Computed values

tetragonal KRbGa$_2$Te$_4$ (I422) by rSCAN → electron band mass 0.31 m_e
tetragonal LiVN$_2$ (I-42d) by LDA → electron band mass 0.61 m_e
Ga4Al3P4As3 (R3m) by r²SCAN (remark: doubtful) → electron band mass 0.40 m_e
BaAgAuS2 (Cmme) by optPBE-vdW → electron band mass 0.44 m_e
trigonal ScAgS$_2$ (P-3m1) by HSE → electron band mass 0.55 m_e
monoclinic BiSbS$_2$Te (Cm) by GAM → electron band mass 0.31 m_e
rhombohedral Rb$_2$TaNbO$_6$ (R3m) by GGA-PBEsol → electron band mass 0.62 m_e
rhombohedral AuRhO$_2$ (R-3m) by LDA → electron band mass 0.52 m_e
KSrHgP (F-43m) by HLE16 → electron band mass 0.29 m_e
tetragonal Rb$_2$PbF$_2$Cl$_2$ (I4/mmm) by r²SCAN → electron band mass 0.60 m_e
hexagonal potassium lanthanum sulfide (P6$_3$/mmc) by BEEF-vdW → electron band mass 1.02 m_e
tetragonal MgHgS$_2$ (P-4m2) by AK13 → electron band mass 0.35 m_e